Simulation summary

PBEsol on HSE06 geometries gives As on Si's site next to Pt on Si's site in diamond cubic Si (space group Fd-3m) (charge 0, spin 1/2, about Cs symmetry, nucleus: Si with 1 Pt at 2.33 Å and 3 Si at 2.33 to 2.40 Å, 2.33 Å from the atom with the most spin, mean of 2 alike) a ∫(ρ↑ − ρ↓) dV over the atom's Voronoi cell of 0.116 electrons.
DD-PBE0 on HSE06 geometries gives the point defect Taᵢ in monoclinic hafnium oxide (charge 0, spin 1/2, about C1 symmetry, nucleus: Ta with 6 O at 2.07 to 2.35 Å and 3 Hf at 2.60 to 2.83 Å, part of the defect and with the most spin) a ∫(ρ↑ − ρ↓) dV over the atom's Voronoi cell of 0.366 electrons.
PBEsol on HSE06 geometries predicts that the V_O-Hf_Si complex in alpha-quartz silica (charge +1, spin 1/2, about C1 symmetry, nucleus: Si with 3 O at 1.58 to 1.59 Å, with the most spin) (remark: this charge is never the stable one) has a ∫(ρ↑ − ρ↓) dV over the atom's Voronoi cell of 0.409 electrons.
DD-PBE0 on HSE06 geometries predicts that the V_C-N_C complex in 3C-silicon carbide (space group F4̄3m) (3C polytype, charge 0, spin 1/2, about Cs symmetry, nucleus: Si with 4 C at 1.88 to 1.89 Å, 3.05 Å from the atom with the most spin, mean of 2 alike) has a ∫(ρ↑ − ρ↓) dV over the atom's Voronoi cell of 0.008 electrons.
PBEsol on HSE06 geometries gives the Hᵢ-V_Si complex in zinc-blende SiGe (an ordered alloy, charge 0, spin 1/2, about Cs symmetry, nucleus: Ge with 4 Si at 2.40 to 2.41 Å, 3.96 Å from the atom with the most spin, mean of 2 alike) a ∫(ρ↑ − ρ↓) dV over the atom's Voronoi cell of 0.034 electrons.
r2SCAN on HSE06 geometries gives the point defect V_Ga in cubic gallium phosphide (charge -2, spin 1/2, about C3v symmetry, nucleus: P with 3 Ga at 2.35 to 2.36 Å, with the most spin) a ∫(ρ↑ − ρ↓) dV over the atom's Voronoi cell of 0.579 electrons.
r2SCAN on HSE06 geometries gives the Hᵢ-Al_Si complex in sinoite (disilicon dinitride oxide) (charge -1, spin 1/2, about C1 symmetry, nucleus: N with 2 Si at 1.68 Å and 1 Al at 1.84 Å, 2.46 Å from the atom with the most spin) (remark: this charge is never the stable one) a ∫(ρ↑ − ρ↓) dV over the atom's Voronoi cell of 0.054 electrons.
r2SCAN on HSE06 geometries gives C on O's site next to interstitial H in HfZrO4 (space group Pc) (polar orthorhombic phase, Hf and Zr in alternate (001) planes, charge 0, spin 1/2, on the O site with 2 Hf and 1 Zr at a mean 2.11 Å, about C1 symmetry, nucleus: Hf with 6 O at 2.07 to 2.23 Å, 1 C at 2.15 Å and 1 H at 2.54 Å, 2.15 Å from the atom with the most spin) (remark: this charge is never the stable one) a ∫(ρ↑ − ρ↓) dV over the atom's Voronoi cell of 0.002 electrons.
PBEsol on HSE06 geometries predicts that the point defect V_O in ZrSiO₄ (zirconium silicate) (space group I4₁/amd) (charge -1, spin 1/2, about Cs symmetry, nucleus: Si with 3 O at 1.68 to 1.69 Å, 3.25 Å from the atom with the most spin) has a ∫(ρ↑ − ρ↓) dV over the atom's Voronoi cell of 0.044 electrons.
r2SCAN on HSE06 geometries gives the Hᵢ-C_Si complex in β-silicon nitride (space group P6₃/m) (charge 0, spin 1/2, about Cs symmetry, nucleus: Si with 4 N at 1.73 Å, 4.87 Å from the atom with the most spin, mean of 2 alike) (remark: this charge is never the stable one) a ∫(ρ↑ − ρ↓) dV over the atom's Voronoi cell of 0.001 electrons.
PBEsol on HSE06 geometries gives the Hᵢ-V_Sn complex in rutile tin dioxide (charge -2, spin 1/2, about C1 symmetry, nucleus: Sn with 6 O at 2.02 to 2.07 Å, 2.07 Å from the atom with the most spin) a ∫(ρ↑ − ρ↓) dV over the atom's Voronoi cell of -0.006 electrons.
HSE06 hybrid DFT gives the Oᵢ-V_Ge complex in diamond-cubic germanium (space group Fd3̄m) (at the measured lattice, charge -1, spin 1/2, about Cs symmetry, nucleus: Ge with 4 Ge at 2.45 to 2.48 Å, 6.5 Å from the atom with the most spin) (remark: probably depends on the cell's size; sensitive to the k-mesh) a ∫(ρ↑ − ρ↓) dV over the atom's Voronoi cell of 0.015 electrons, an atomic s spin population ρ_s (PAW sphere) of 0.004 electrons and a p-projected spin magnetization within the atom's PAW sphere of 0.005 electrons.
HSE06 hybrid DFT gives the Fᵢ-Al_Ga complex in InGaZnO₄ (IGZO) (space group P2/m) (Ga and Zn ordered in rows, charge 0, spin 1/2, about C1 symmetry, nucleus: In with 6 O at 2.14 to 2.25 Å, 4.94 Å from the atom with the most spin) a ∫(ρ↑ − ρ↓) dV over the atom's Voronoi cell of 0.000 electrons.